Calculated properties

rhombohedral Sc2In2GaN5 (space group R3m, No. 160) by PET-OMat-S (machine-learned potential) → G_VRH 84.74 GPa, polycrystalline Young's modulus (Hill) 218.9 GPa, stiffness matrix element C11 322.2 GPa, stiffness matrix element C12 127.7 GPa, stiffness matrix element C13 86.12 GPa, stiffness matrix element C33 331.7 GPa
Fe5GaGe2 (space group I4/mmm) by LDA → bulk elastic modulus 249 GPa